Task: estimate the r²SCAN+U result for Ba₄CoTaO₈ (Cmmm, orthorhombic).
Answer: elastic constant (C11) 177 GPa, elastic constant (C12) 73.8 GPa, elastic constant (C13) 42.7 GPa, elastic constant (C22) 186 GPa, elastic constant (C23) 69.1 GPa and elastic constant (C33) 180 GPa

Q: What does DFT (r2SCAN) give for TmNiSn (Pnma)?
A: The elastic constant (C44) is 49.2 GPa, the elastic constant (C55) is 54.1 GPa and the elastic constant (C66) is 52.0 GPa.

Q: What does DFT (r2SCAN) give for KPu₂F₈ (C2/m, monoclinic)?
A: The elastic constant (C46) is -1.9 GPa.

Q: What does DFT (r2SCAN) give for Ca₂RhTiO₆ (P2₁/c, monoclinic)?
A: The elastic constant (C11) is 282 GPa, the elastic constant (C12) is 152 GPa, the elastic constant (C13) is 130 GPa, the elastic constant (C22) is 297 GPa, the elastic constant (C23) is 129 GPa and the elastic constant (C33) is 322 GPa.